Computed values

At the r2SCAN level, HfRu5Cu2 (I4/mmm) shows a volumetric mass density of 12.01 g/cm3, a formation energy ΔE_cp relative to the most competing phases of 292 meV atom⁻¹, a crystal binding energy relative to isolated atoms of 5.63 eV/atom and a total DOS at the Fermi energy of 0.86 per eV per atom.
At the r2SCAN level, Ba5NiO2 (C2/m) shows a volumetric mass density of 3.59 g/cm3, a formation energy ΔE_cp relative to the most competing phases of 21 meV atom⁻¹, a crystal binding energy relative to isolated atoms of 3.94 eV/atom and a total DOS at the Fermi energy of 0.23 per eV per atom.
At the r2SCAN level, ScNb(BO3)2 (R-3) shows a volumetric mass density of 4.14 g/cm3, a formation energy ΔE_cp relative to the most competing phases of 105 meV atom⁻¹ and a crystal binding energy relative to isolated atoms of 6.82 eV/atom.
According to r2SCAN+rVV10, Co2TeBr2 (I-4m2) has a volumetric mass density of 4.96 g/cm3, a formation energy ΔE_cp relative to the most competing phases of 133 meV atom⁻¹ and a crystal binding energy relative to isolated atoms of 3.39 eV/atom.
According to r2SCAN+rVV10, Sn2Ge2Sb5 (P-3m1) (no spin) has a volumetric mass density of 6.50 g/cm3, a crystal binding energy relative to isolated atoms of 3.20 eV/atom and a total DOS at the Fermi energy of 0.281 per eV per atom.
According to r2SCAN+U, Mo3TcO11 (Cm) has a volumetric mass density of 4.13 g/cm3 and a formation energy ΔE_cp relative to the most competing phases of 21 meV atom⁻¹.
According to r2SCAN, Sr2CoSe4 (Pnma) has a volumetric mass density of 5.02 g/cm3, a formation energy ΔE_cp relative to the most competing phases of 208 meV atom⁻¹, a crystal binding energy relative to isolated atoms of 3.93 eV/atom and a total DOS at the Fermi energy of 0.32 per eV per atom.
At the r2SCAN+rVV10 level, Hf2S5 (C2/m) shows a volumetric mass density of 5.47 g/cm3, a formation energy ΔE_cp relative to the most competing phases of 18 meV atom⁻¹ and a crystal binding energy relative to isolated atoms of 5.66 eV/atom.
At the r2SCAN level, Pt48B25N20 (P-4) shows a volumetric mass density of 16.03 g/cm3, a formation energy ΔE_cp relative to the most competing phases of 174 meV atom⁻¹, a crystal binding energy relative to isolated atoms of 6.10 eV/atom and a total DOS at the Fermi energy of 0.75 per eV per atom.
According to r2SCAN+rVV10, Rh3V2O10 (P21/c) has a volumetric mass density of 6.24 g/cm3, a formation energy ΔE_cp relative to the most competing phases of 8 meV atom⁻¹, a crystal binding energy relative to isolated atoms of 5.44 eV/atom and a total DOS at the Fermi energy of 0.21 per eV per atom.
According to r2SCAN, aragonite CaCO3 (Pnma) has a volumetric mass density of 2.96 g/cm3, a formation energy ΔE_cp relative to the most competing phases of -223 meV atom⁻¹ and a crystal binding energy relative to isolated atoms of 6.08 eV/atom. In experiments on CaCO3 (Pnma), the density is 2.94 g/cm³ (aragonite, 298 K). In experiments on CaCO3 (R-3c), the cohesive energy is 2849.3 kJ/mol (298 K, enthalpy of atomisation at 298.15 K).
At the r2SCAN+rVV10 level, Cr2SnTe5 (Cmcm) shows a volumetric mass density of 6.68 g/cm3, a formation energy ΔE_cp relative to the most competing phases of 75 meV atom⁻¹, a crystal binding energy relative to isolated atoms of 3.22 eV/atom and a total DOS at the Fermi energy of 0.47 per eV per atom.
According to r2SCAN, Ag3Ge5P6 (I-43m) has a volumetric mass density of 5.21 g/cm3, a formation energy ΔE_cp relative to the most competing phases of -13 meV atom⁻¹ and a crystal binding energy relative to isolated atoms of 3.50 eV/atom.
According to r2SCAN+rVV10, Li2Bi4Se7 (P-3m1) has a volumetric mass density of 6.61 g/cm3, a formation energy ΔE_cp relative to the most competing phases of 50 meV atom⁻¹, a crystal binding energy relative to isolated atoms of 3.12 eV/atom and a total DOS at the Fermi energy of 0.08 per eV per atom.
At the r2SCAN level, La2In3N5 (P21) shows a volumetric mass density of 6.44 g/cm3, a formation energy ΔE_cp relative to the most competing phases of 32 meV atom⁻¹ and a crystal binding energy relative to isolated atoms of 4.54 eV/atom.
At the r2SCAN+rVV10 level, AgCu2AsO4 (P-1) shows a volumetric mass density of 6.14 g/cm3, a formation energy ΔE_cp relative to the most competing phases of 128 meV atom⁻¹, a crystal binding energy relative to isolated atoms of 4.02 eV/atom and a total DOS at the Fermi energy of 0.19 per eV per atom.
According to r2SCAN, MgRu2O5 (C2/c) has a volumetric mass density of 5.93 g/cm3, a formation energy ΔE_cp relative to the most competing phases of 115 meV atom⁻¹, a crystal binding energy relative to isolated atoms of 5.09 eV/atom and a total DOS at the Fermi energy of 0.25 per eV per atom.
According to r2SCAN, Ca4SiO2 (Amm2) has a volumetric mass density of 2.73 g/cm3 and a crystal binding energy relative to isolated atoms of 4.65 eV/atom.
According to r2SCAN, AuScGeO5 (P212121) has a volumetric mass density of 7.14 g/cm3, a formation energy ΔE_cp relative to the most competing phases of 11 meV atom⁻¹ and a crystal binding energy relative to isolated atoms of 5.13 eV/atom.
According to r2SCAN, MnCoRu4Sn2 (P4/mmm) has a volumetric mass density of 10.53 g/cm3, a formation energy ΔE_cp relative to the most competing phases of 96 meV atom⁻¹, a crystal binding energy relative to isolated atoms of 5.00 eV/atom and a total DOS at the Fermi energy of 0.76 per eV per atom.
According to r2SCAN+rVV10, Ag2CdGePo4 (I-4) has a volumetric mass density of 7.38 g/cm3, a formation energy ΔE_cp relative to the most competing phases of 102 meV atom⁻¹, a crystal binding energy relative to isolated atoms of 2.67 eV/atom and a total DOS at the Fermi energy of 0.02 per eV per atom.
At the r2SCAN level, YRhZnSi (I41/amd) shows a volumetric mass density of 6.65 g/cm3, a formation energy ΔE_cp relative to the most competing phases of 19 meV atom⁻¹, a crystal binding energy relative to isolated atoms of 4.82 eV/atom and a total DOS at the Fermi energy of 0.50 per eV per atom.
At the r2SCAN level, ScSi (Fm-3m) shows a volumetric mass density of 2.96 g/cm3, a formation energy ΔE_cp relative to the most competing phases of 489 meV atom⁻¹, a crystal binding energy relative to isolated atoms of 4.72 eV/atom and a total DOS at the Fermi energy of 0.84 per eV per atom. Experimentally, ScSi (Cmcm) has a density of 3.363 g/cm³ (X-ray).
According to r2SCAN, Nb2PdSn2 (C2/m) has a volumetric mass density of 8.89 g/cm3, a formation energy ΔE_cp relative to the most competing phases of 59 meV atom⁻¹, a crystal binding energy relative to isolated atoms of 4.96 eV/atom and a total DOS at the Fermi energy of 0.55 per eV per atom.